Calculated properties

Al4 Hf1 Ta1 (#186); DFT (r2SCAN); E_f -0.39 eV per atom
ThZnSbN (P4/nmm); DFT (r2SCAN); E_f -1.18 eV per atom
K4 Mo1 O5 (#2); DFT (r2SCAN); E_f -2.00 eV per atom
Ba12 Ni7 (#166); DFT (r2SCAN); E_f 0.16 eV per atom
Cu2 P2 Zr1 (#164); DFT (r2SCAN); E_f -0.78 eV per atom
B1 K3 S3 (#14); r2SCAN+rVV10; E_f -1.24 eV per atom
trigonal indium sulphide; r2SCAN+rVV10; E_f -0.74 eV per atom; vs observed: In2S3 (I41/amd): formation enthalpy = -355.8 kJ/mol, or -0.7375 eV/atom (298 K)
B2CN2 (R3m); DFT (r2SCAN); E_f -0.95 eV per atom